Ta6Mo (I4/mmm); r2SCAN meta-GGA; bulk modulus: 211 GPa
In$_{2}$Pt$_{2}$PdZr$_{3}$Mg (Amm2); r2SCAN meta-GGA; elastic constant (C44): 53.7 GPa; elastic constant (C55): 69.7 GPa; elastic constant (C66): 77.1 GPa
Ga$_{3}$Cu$_{4}$Y$_{2}$Ge (P$\bar{4}$m2); r2SCAN meta-GGA; permittivity at 633 nm (ε1): -8.3; permittivity at 633 nm (ε2): 13
GaZnHf$_{4}$N$_{2}$ (P$\bar{6}$m2); r2SCAN meta-GGA; states at Fermi level with spin-orbit coupling: 0.29 per eV per atom
AlAgPtPd (P4mm); r2SCAN meta-GGA; electrons per atom (filled shells, Pd 4d): 9.4; band centre from the Fermi level (filled shells, Pd 4d): -3.32 eV; electrons per atom (filled shells, Pt 5d): 9.1; band centre from the Fermi level (filled shells, Pt 5d): -3.67 eV; electrons per atom (filled shells, Ag 4d): 9.8; band centre from the Fermi level (filled shells, Ag 4d): -4.40 eV
CdMg$_{2}$Br$_{6}$ (P$\bar{3}$1m); r²SCAN+rVV10; electron density of states mass: 0.37 m_e; effective density of conduction states at 300 K: 5.7e+18 per cm³; distance to the next conduction band: 1.77 eV; hole mass: 1.9 m_e; hole density of states mass: 5.4 m_e; effective density of valence states at 300 K: 3.2e+20 per cm³
MnCs$_{4}$SbCl$_{12}$ (P4/mmm); r²SCAN+U+rVV10; density: 3.52 g/cm³
Zr$_{3}$CN$_{2}$ (P$\bar{3}$m1); r2SCAN meta-GGA; states at the Fermi level per eV per atom of its element (Zr 4d): 0.46; states at the Fermi level per eV per atom of its element (C 2p): 0.13; states at the Fermi level per eV per atom of its element (N 2p): 0.11
BiLa$_{3}$O (Pm$\bar{3}$m); r²SCAN+rVV10; field gradient Vzz (La): -16.5 ×10²¹ V/m²; field gradient's asymmetry (La): 0.00; quadrupole coupling size (La): 82.3 MHz; highest NQR line (La): 17.6 MHz; field gradient Vzz (Bi): 0.00 ×10²¹ V/m²; field gradient Vzz (O): 0.00 ×10²¹ V/m²
AuZrHf (P4/mmm); r2SCAN meta-GGA; permittivity at 633 nm (ε1): 3.5; permittivity at 633 nm (ε2): 22
Pt$_{4}$Pd$_{3}$Ni (C2/m); r2SCAN meta-GGA; resistivity times mean free path along worst axis: 9.68 ×10⁻¹⁶ Ω m²; spin polarisation of current: 19 %
ReNiSr$_{2}$O$_{6}$ (I4/m); r²SCAN+U; site moments (Ni): 1.73 μB; site moments (Re): 0.47 μB
Co$_{2}$AsTe (P$\bar{6}$m2); r2SCAN meta-GGA; calculated band gap with spin-orbit coupling: 0.00 eV
SrZn(AsO4)(OH) (P212121); r2SCAN meta-GGA; energy above hull: 0.0 meV/atom; cohesive energy: 4.50 eV/atom; density: 4.79 g/cm³
In$_{3}$Ir$_{2}$Y$_{2}$ (C2/m); r2SCAN meta-GGA; nearest neighbours (Ir–In): 2.72 Å; nearest neighbours (Y–Ir): 2.98 Å
Y6InSi2 (Immm); r2SCAN meta-GGA; resistivity times mean free path along worst axis: 55.6 ×10⁻¹⁶ Ω m²; spin polarisation of current: 1 %
GaZn$_{3}$Y$_{4}$ (R$\bar{3}$m); r2SCAN meta-GGA; bulk modulus: 67 GPa
Fe$_{5}$Hf$_{2}$SiB$_{2}$ (P4/mbm); r2SCAN meta-GGA; electrons per atom (filled shells, B 2p): 2.7; band centre from the Fermi level (filled shells, B 2p): -3.94 eV
rhombohedral Cs2TiI6O18 (R-3); r2SCAN meta-GGA; shear modulus: 20.5 GPa; Young's modulus: 48.7 GPa; Poisson ratio: 0.19; density: 4.88 g/cm³; hydrostatic bulk modulus: 25.6 GPa; universal anisotropy index: 0.52
Sn$_{2}$InCoTe (P4/mmm); r²SCAN+rVV10; nearest neighbours (Co–Sn): 2.45 Å; nearest neighbours (Co–In): 2.51 Å; nearest neighbours (In–Te): 3.47 Å
GaAgLa$_{2}$S$_{5}$ (Cmc2$_{1}$); HSE06 hybrid DFT; calculated band gap: 2.14 eV
Mg3Si4O10(O2) (Cc); r²SCAN with spin–orbit coupling; valence spin splitting: 0.00 meV; conduction spin splitting: 0.00 meV
Fe$_{5}$O$_{3}$F$_{7}$ (C2); r²SCAN+U; electrons per atom (filled shells, Fe 3d): 5.8; band centre from the valence band top (filled shells, Fe 3d): -5.55 eV; electrons per atom (filled shells, O 2p): 5.2; band centre from the valence band top (filled shells, O 2p): -3.72 eV; electrons per atom (filled shells, F 2p): 5.7; band centre from the valence band top (filled shells, F 2p): -5.75 eV
Rh3Pb2Se2 (R-3m); r2SCAN meta-GGA; elastic constant (C11): 162 GPa; elastic constant (C12): 69.9 GPa; elastic constant (C13): 58.2 GPa; elastic constant (C33): 120 GPa; elastic constant (C44): 42.3 GPa; elastic constant (C14): -5.2 GPa